Computed values

With PBEsol, we obtain for Sr2ZrNbO6 (P4/mmm) (at 6 GPa) a DOS within ~0.2 eV of EF of 0.201 states/eV per atom.
Calculations on Cr₂Hf₃N₅ (R-3m, #166) with PBEsol yield a DOS within ~0.2 eV of EF of 0.262 states/eV per atom, a spin polarization P close to the Fermi level of -31.68 % and a maximum spin magnetic moment on a single atom of 1.946 μB.
With PBE, we obtain for Sn₂NiCuAg₄ (Pm, #6) (-3.6% biaxial strain parallel to (010), zero out-of-plane strain) a DOS within ~0.2 eV of EF of 0.350 states/eV per atom.
Calculations on PdFeCo3Ni3 (P4mm) with PBE yield a DOS within ~0.2 eV of EF of 1.151 states/eV per atom, a spin polarization P close to the Fermi level of -70.94 % and a maximum spin magnetic moment on a single atom of 2.710 μB.